DFT results

Within DFT (r2SCAN), a nanosheet of titanium diselenide in R-3m, no. 166 (1L) (remark: doubtful: it includes the strain energy of another functional's geometry) is found to have a heat of formation of -1.29 eV/atom. Within DFT (r2SCAN), a Hg dopant on a Zn site (Hg_Zn) in stannite CuInS4Zn2 (1 out of 8) is found to have a substitution energy E_sub of 1.61 eV.